Computed values

Task: estimate the HSE06-D3(BJ)//r2SCAN+rVV10 result for the reaction MoCl5 → MoCl4* + Cl* on a-SiO$_{2}$ with 4.1 F/nm² (A = 1.45 nm² per cell) (remark: not checked against measurements; one patch of a glass that a learned potential made; the slab has a lower form).
Answer: reaction energy (from the separated reactants to the adsorbed products) -1.15 eV

Q: What does r2SCAN + a wind-force scattering model give for the hop of a host Al atom into an adjacent Al vacancy in Pd$_{2}$Al$_{3}$ (P-3m1) (initial site Al 1a, final site Al 2d, hop distance 3.05 Å, jump vector [0.33, 0.67, -0.35] in crystal coordinates) (remark: this method missed its lab check; its sign is often wrong in transition metals)?
A: The electron-wind coefficient K, the wind's effective charge times the resistivity (negative if pushed along the electron flow) (current along the jump) is -91 μΩ cm, the electron-wind coefficient K, the wind's effective charge times the resistivity (negative if pushed along the electron flow) (current along c) is -79 μΩ cm and the electron-wind coefficient K, the wind's effective charge times the resistivity (negative if pushed along the electron flow) (current across c) is -98 μΩ cm.

Q: What does transition-state theory on r2SCAN+rVV10 give for the reaction Si-H + HF → Si-F + H2 of one molecule with one Si-H bond in hydrogenated amorphous silicon, with 10% H (modelled as H12Si108) (at one 1.5 Å bond picked as typical, with the attacked Si bonded to H at 1.50, Si at 2.35, Si at 2.36 and Si at 2.36 Å, and the leaving H to 1 Si) (remark: not checked against measurements; a learned potential made the glass; may be several orders of magnitude too high; no tunnelling or back reaction)?
A: The log10 of the rate constant in s⁻¹ (once the molecule is beside the bond, 25 °C) is -13.3.

Task: estimate the PBEsol ΔSCF on r2SCAN geometries result for a defect pair of the oxygen vacancy and hafnium-site aluminum in monoclinic hafnium dioxide (P2$_{1}$/c) (charge +1, on the O site with 3 Hf at 2.04 to 2.14 Å, atom: Al with 5 O at 1.83 to 2.06 Å, part of the defect) (remark: such values missed their lab check, which had only other elements).
Answer: core-level Al 2p binding-energy shift (relative to Al on Hf's site at charge -1) 0.43 eV

Q: What does a collision-limit estimate on CCSD(T)//PBE0-D3(BJ) give for the gas-phase reaction NHBr2 → NHBr + Br (remark: not checked against measurements)?
A: The log10 of an upper bound on the high-pressure rate constant in s⁻¹ (200 °C) is -1.2, the log10 of an upper bound on the high-pressure rate constant in s⁻¹ (300 °C) is 1.9 and the log10 of an upper bound on the high-pressure rate constant in s⁻¹ (400 °C) is 4.0.

Task: estimate the RPBE//rev-vdW-DF2 result for SiH$_{3}$CH$_{3}$(a) → SiH$_{2}$CH$_{3}$(a) + H(a) on the Si-terminated (111) face of TiSi$_{2}$, Strukturbericht C54 (remark: not checked against measurements).
Answer: reaction energy (each species adsorbed separately) -0.30 eV

Task: estimate the r2SCAN+rVV10//rev-vdW-DF2 result for CCHCHCCHCC* dissociation into CCHCHC* and CHCC* on Mo(110) (remark: not checked against measurements).
Answer: reaction energy (each species adsorbed separately) -0.20 eV

Task: estimate the r2SCAN meta-GGA result for Cl substituting for Al at the Σ5 (210)[001] symmetric tilt grain boundary in CsCl-type NiAl (one solute atom per 0.73 nm²) (remark: not checked against measurements; a lower, rearranged form isn't counted; the host has moments that may be an artifact).
Answer: Rice-Wang change in the work of separation per solute atom (negative if embrittling) (solute left where the cleavage finds it) -3.18 eV, change in the work of separation per area (solute left where the cleavage finds it) -0.69 J/m² and free-surface segregation energy from a substitutional site in bulk NiAl (negative if bound) (solute left where the cleavage finds it) -5.28 eV

Q: What does PBEsol ΔSCF on r2SCAN+rVV10 geometries give for a C atom (in CH3; bonded to 3 H, and to Al of the surface) of reacted AlMe2Cl (split into CH3AlCl (on Al and N) and CH3 (on Al)) on AlN(10-10) (clean surface) (θ = 1.08 nm⁻²) (remark: not checked against measurements; other products may be lower)?
A: The core-level C 1s binding-energy shift (relative to C bonded to 3 H and Al in gaseous AlMe2Cl) is -2.37 eV.

Task: estimate the r2SCAN+rVV10 result for substrate-free 1L-GaS with one adsorbed Ni atom (remark: such values missed their lab check).
Answer: transition level above valence band (+2/+1) -0.84 eV, transition level below conduction band (+2/+1) 3.65 eV, transition level relative to the vacuum level (+2/+1) -7.34 eV, transition level above valence band (+1/0) 0.29 eV, transition level below conduction band (+1/0) 2.51 eV and transition level relative to the vacuum level (+1/0) -6.20 eV

Task: estimate the optB88-vdW//r2SCAN+rVV10 result for MoO2Cl2 adsorbed on a full inhibitor layer of tris(dimethylamino)(methyl)silane (bound by SiMe(NMe2)3 + H* → SiC5H15N2* + C2H7N; 1.8 per nm²) on amorphous Al$_{2}$O$_{3}$ with 7.2 OH per 100 Å² of surface (A = 1.11 nm² per cell) (remark: not checked against measurements; one patch of a glass that a learned potential made; the slab has a lower form).
Answer: molecular adsorption energy (negative if bound) -1.28 eV

Task: estimate the r2SCAN+rVV10 result for polar o-phase ZrO$_{2}$ (Pca2_1) doped with Y on 6.25% of cation sites, with 1.56% of the O sites vacant for charge compensation and a further 3.12% vacant uncompensated (zero external stress, single Zr$_{30}$Y$_{2}$O$_{61}$ SQS cell, concerted ferroelectric switching by O migration across the cation layers via Pbcm) (remark: not checked against measurements).
Answer: switching barrier 123.6 meV per formula unit, energy of the reversed state relative to the start, with the dopants left in place 20.4 meV per formula unit and spontaneous polarization (half the charge switched along c) 66.9 μC/cm²

Q: What does PBEsol + Boltzmann transport with a constant mean free path give for Ru$_{4}$Al$_{3}$B$_{2}$ (P4/mmm) (at the r2SCAN equilibrium geometry) (remark: the same calculation in r2SCAN missed its lab check; the mean Hall coefficient's sign depends on the scattering that is assumed; so anisotropic that a polycrystal's value can lie far from the mean)?
A: The ordinary weak-field Hall coefficient at 295 K (negative if electron-like) (field along a) is 3.39 ×10⁻¹⁰ m³/C, the ordinary weak-field Hall coefficient at 295 K (negative if electron-like) (field along c) is -6.44 ×10⁻¹⁰ m³/C and the ordinary weak-field Hall coefficient at 295 K (negative if electron-like) (averaged over directions) is 0.115 ×10⁻¹⁰ m³/C.

Q: What does r2SCAN-D4//ωB97X-D3(BJ) give for the gas-phase dissociative ionization e⁻ + HfHF2 → HfF2⁺ + H + 2 e⁻ (remark: not checked against measurements)?
A: The thermochemical threshold energy at 0 K is 10.62 eV.

Task: estimate the LAK on r2SCAN geometries result for an H atom (of a hydroxyl; nearest O at 0.992 and 1.68 Å; its O has Ga at 1.85 Å (which has 4 O), In at 2.18 Å (5 O)) at interstitial H (charge -1; as a hydroxyl; nearest metals Ga at 2.5 Å, In at 2.6 Å, Zn at 2.8 Å, In at 3.0 Å and In at 3.1 Å) in amorphous InGaZnO$_{4}$ with a low mass density of 5.24 g cm⁻³ (remark: such values missed their lab check, which had only other elements; a learned potential made the glass; metals trap two of the electrons, and in HSE06 such forms are almost never as stable as charge +1).
Answer: quadrupole coupling C_Q of ²H 0.209 MHz and field-gradient asymmetry η 0.11

Q: What does a collision-limit estimate on r2SCAN-D4//PBE0-D3(BJ) give for the gas-phase reaction AlEt3(NH2Me) → AlEt3 + MeNH2 (remark: not checked against measurements)?
A: The log10 of an upper bound on the high-pressure rate constant in s⁻¹ (200 °C) is 5.9, the log10 of an upper bound on the high-pressure rate constant in s⁻¹ (300 °C) is 8.1 and the log10 of an upper bound on the high-pressure rate constant in s⁻¹ (400 °C) is 9.6.